Computed values

MgLaNi2As2 (P-3m1) by DFT-PBEsol => resistivity times mean free path, ρλ (in the basal plane) 17.06 10⁻¹⁶ Ω m², resistivity times mean free path, ρλ (along c) 14.16 10⁻¹⁶ Ω m², Poisson's ratio (Hill average) 0.285, longitudinal speed of sound in a polycrystal 5.160 km/s, transverse speed of sound in a polycrystal 2.831 km/s, elastic Debye temperature 366.3 K